## Li3SbSe2S2 (space group Fmm2, #42)
DFT-PBEsol results
static relative permittivity: 7.8

## NiAg2Si (space group I4/mmm)
MACE-MPA-0 (machine-learned potential) results
softest optical mode frequency at q = 0 (negative if unstable): -97.15 cm^-1

## Pt2Au3 (space group R-3m, #166)
r2SCAN+rVV10 results
density of states within about 0.2 eV of the Fermi energy: 0.433 states/eV per atom

## MoP2 (space group C2/m, #12), (001) in-plane biaxial strain of -1.5%
DFT-r2SCAN results
softest optical mode frequency at q = 0 (negative if unstable): 190.6 cm^-1

## SnZnO2 (space group P6_3mc, #186)
evGW@r2SCAN results
calculated minimum direct energy gap: 2.065 eV

## NiCuAl (space group Amm2, #38), in the NiCuGa lattice
DFT-r2SCAN results
remark: without LO-TO splitting
maximum zone-center phonon frequency (no LO-TO splitting): 374 cm^-1

## Ca3Cu2Ga (space group P4/mmm)
MACE-MPA-0 (machine-learned potential) results
Hill shear modulus: 24.41 GPa
Young's modulus E in the Hill approximation: 60.26 GPa
elastic stiffness coefficient c11: 70.87 GPa
elastic stiffness coefficient c12: 20.22 GPa
elastic stiffness coefficient c13: 25.46 GPa
elastic stiffness coefficient c33: 56.79 GPa

## EuLiSF (space group P4/nmm, #129)
HSE12s results
bulk modulus B: 55 GPa